With TASK, we obtain for interstitial H near the interface of amorphous HfO2 on amorphous SiO2 (2.5 Å into the amorphous SiO2 from interface 2, bonded to 1 O at charge +1, bonded to 1 Si at charge -1) (remark: one site in one model; shallow levels aren't counted; includes a wider rearrangement of the stack) a stable charge state q at EF = EV (amorphous HfO₂) of 1 e and an equilibrium defect charge in the n-type limit, EF = EC of amorphous HfO₂ of -1 e.
Calculations on an O vacancy in amorphous InGaZnO4 (cooled at 3 K/ps) (168-atom sample no. 1) with HISS + transition-state theory with r2SCAN prefactors (remark: a learned potential made the glass; not checked against measurements; the highest saddle's energy is only estimated) yield a log10 of the defect diffusivity in cm²/s, charge +2, 100 °C of -24.1, a log10 of the defect diffusivity in cm²/s, charge +2, 200 °C of -19.0, a log10 of the defect diffusivity in cm²/s, charge +2, 300 °C of -15.6 and a log10 of the defect diffusivity in cm²/s, charge +2, 400 °C of -13.3.
With RPBE//rev-vdW-DF2, we obtain for the reaction SiH2F* → SiH2* + F* on Ni-terminated δ-Ni2Si(100) (axes b < a < c) (remark: not checked against measurements) an energy of reaction with all species adsorbed separately of 0.95 eV.
Calculations on the elementary step cyclo[C(CH₂CH₃)(O)CHCHCHCH]* → (EtCp)* + O* over Ru(0001) with optB88-vdW//rev-vdW-DF2 (remark: the same calculation in rev-vdW-DF2 missed its lab check) yield an activation energy (Ea) relative to the adsorbed reactant state of 0.11 eV.